With vdW-DF-C09, we obtain for Hf4CoNi3Si4 (Pmm2, No. 25) (remark: doubtful: it includes the strain energy of another functional's geometry) a formation energy of -0.4 eV/atom. With PET-OMat-S (machine-learned potential), we obtain for CoRuZrSi2 (F222, No. 22) a volume of 15 Å³/atom. With PET-OMat-S (machine-learned potential), we obtain for PbCdTe2 (P4/mmm, No. 123) a volume of 30 Å³/atom. Calculations on C3H12AlN (R3m) with r²SCAN+D3(BJ) yield an electron effective mass of 1.66 m_e. With DFT-HSE06, we obtain for Ba6Bi3N2 (I4/mmm, No. 139) (-2% uniaxial strain along [110]) (remark: doubtful: it relaxed to a cell whose proportions differ from the given one's by over 8%) a density of states within about 0.4 eV of the Fermi level of 0.705 states/eV per atom, an energy relative to the unstrained cell of 2.228 meV/atom and a uniaxial stress, positive in tension of -0.701 GPa. With rMS-RPBEl, we obtain for YAu4Ga (Cmmm, No. 65) (on the lattice of YCu4Ga) a calculated band gap of 0.0 eV. With DFT-r2SCAN, we obtain for Pd4InSn2Sb (I4/mmm, No. 139) (on the lattice of Au4InSn2Sb) a mean distance to the nearest neighbour of 2.831 Å and a mean distance from the Pd site to its 6 nearest neighbours of 2.844 Å. With PBEsol+D3, we obtain for Na2InBO4 (I-4, No. 82) a formation energy of -2.1 eV/atom. With HSE06+D3(BJ), we obtain for C7H6N4S (P-1, No. 2) (at 1.5 GPa) a calculated smallest direct gap of 2.808 eV. With SOGGA, we obtain for LaNiO3 (Imma, No. 74) a density of states within about 0.2 eV of the Fermi level of 0.368 states/eV per atom. With DFT (LDA), we obtain for a sheet of Nb2S3Te (-1.6% uniaxial strain along a shortest lattice vector) a density of states within about 0.2 eV of the Fermi level of 0.789 states/eV per atom, an energy relative to the unstrained cell of 1.741 meV/atom and a uniaxial stress, positive in tension of -1.209 N/m. With DFT-HSE06, we obtain for CrHfCN (I-4m2, No. 119) a density of states within about 0.4 eV of the Fermi level of 0.117 states/eV per atom, a spin polarisation near the Fermi level of 21.65 % and a largest spin moment on one atom of 2.629 μB.